Computed values

Compound; Case; Functional; Remark; Result
free-standing (001) slab of tetragonal (P42/nmc) Hf0.5Zr0.5O2 with 6 cation layers; top and bottom each with 1 replacement(s) of one O by 2 Cl per 26 Å² cell, alternating atomic layers of Hf and Zr, (hkl) in the 3.6 × 3.6 × 5.2 Å setting; HSE06 on r2SCAN+rVV10 geometries; not checked against measurements; parent bulk phase energy with the monoclinic (P21/c) bulk set to zero 124.3 meV per cation
slab model of the orthorhombic Pca21 ZrO2 (001) surface (free-standing, 6 cation layers); polar axis along c, 1×2 cell, F⁻ adsorption on the positive face and F-for-O substitution on the negative face, 1 of each per 53 Å² cell; PBEsol on r2SCAN+rVV10 geometries; not checked against measurements; "parent bulk phase energy with the monoclinic (P21/c) bulk set to zero 52.3 meV per cation; vacuum level of the positively polarized surface relative to the negatively polarized surface 0.41 eV"
slab model of the orthorhombic Pca21 HfO2 (001) surface (free-standing, 6 cation layers); c is the polar axis, NH on O sites at 1 per 26 Å² on each surface, faces assigned from the as-cleaved polarization; PBEsol on r2SCAN+rVV10 geometries; not checked against measurements; parent bulk phase energy with the monoclinic (P21/c) bulk set to zero 60.0 meV per cation